At the r2SCAN+rVV10 level, C13H9Cu2IN4 (P21/m) shows a theoretical energy gap of 1.41 eV.
At the HSE06 level, MoCdPoO6 (P-42_1m) shows a theoretical energy gap of 4.09 eV.
According to r2SCAN+rVV10, Sn2BF7 (Pnma) has a theoretical energy gap of 4.72 eV.
According to HSE06, Sc3OS (Cmcm) has a theoretical energy gap of 0.00 eV.
At the HSE06 level, Rb3CeDy3Se8 (R-3m) (remark: 4f levels left out) shows a theoretical energy gap of 1.95 eV.
At the HSE06 level, FeMgF5 (P2_1/c) shows a theoretical energy gap of 5.15 eV.
According to r²SCAN, SnNiGe (F-43m) has a theoretical energy gap of 0.00 eV.
At the HSE06 level, CaSrSi (Pnma) shows a theoretical energy gap of 0.85 eV.
At the HSE06 level, CsSO3Cl (P2_1/c) shows a theoretical energy gap of 6.23 eV.
At the HSE06 level, BaMo2O12P2 (P2_1/c) shows a theoretical energy gap of 4.49 eV.
According to HSE06, FeNa2Se2 (Ibam) has a theoretical energy gap of 2.08 eV.
At the r2SCAN+U level, RuCu2Ac3O9 (C2/m) shows a theoretical energy gap of 0.00 eV.
At the r2SCAN+U level, PbCo2As2O8 (R-3) shows a theoretical energy gap of 3.11 eV.
According to HSE06, NiBi2O6 (P4_2/mnm) has a theoretical energy gap of 0.57 eV.
According to HSE06, In2AuLiTe4 (I-42m) has a theoretical energy gap of 1.00 eV.
According to r²SCAN, Zn2Cu2MgSr (P-3m1) has a theoretical energy gap of 0.00 eV.